First-principles data

compound	symmetry	method	result
Tl2MgGeCl6	R-3	r2SCAN+rVV10 shifted to the HSE06 gap	E_onset (direct absorption, α = 1/μm) 4.37 eV; calculated absorption edge offset above Eg 0.19 eV; E_onset (direct absorption, α = 10/μm) 4.49 eV; linear absorption coefficient (direct transitions, 589 nm) 0.00 per μm; limiting efficiency of a 0.5-micrometre-thick solar cell based on the direct absorption spectrum 0.0 %
Sr3CaBi2	Ibam	HSE06	calculated E_gap 0.24 eV
CaAg2SnF8	P2/m	r2SCAN	⟨q_Bader⟩(Ag) 0.81 e; ⟨q_Bader⟩(Ca) 1.72 e; ⟨q_Bader⟩(Sn) 2.82 e; ⟨q_Bader⟩(F) -0.77 e
Hf1 Ni8 Y3	R3m	r2SCAN	σ_abs/V for a small spherical nanoparticle in water at λ = 400–700 nm 15 μm²/μm³; σ_abs/V for a small spherical nanoparticle in water at λ = 700–1350 nm 3.7 μm²/μm³
Br3 Cl3 Tl1 W1	Cm	r2SCAN+U+rVV10	mean atomic volume 31.1 Å³/atom
As2 Li2 Si1	Ibam	HSE06	calculated direct band gap 1.67 eV; calculated band gap with SOC 0.93 eV
Bi2 In1 O6 Sc1	R3	r2SCAN	heat of formation -2.04 eV/atom
Ba1 Cu1 Rh1 Sr1	R3m	r2SCAN+rVV10	spectral reflectance R(λ) at 450 nm 49 %; spectral reflectance R(λ) at 550 nm 45 %; spectral reflectance R(λ) at 633 nm 45 %; spectral reflectance R(λ) at 650 nm 44 %